First-principles data

When an ordered monolayer of the phosphonic acid C2H7O3P (R-PO(OH)2 → RPO3H* + ½ H2, R = ethyl) on (0001) face of bare cobalt (3.81 molecules per nm², 1 per cell) is calculated with BEEF-vdW on rev-vdW-DF2 geometries (remark: not checked against measurements), the per-molecule reaction energy ΔEr (from the uncoated surface and gaseous reactant, ΔEr < 0 favorable) is -1.20 eV and the bare-surface work function Φ0 is 5.13 eV.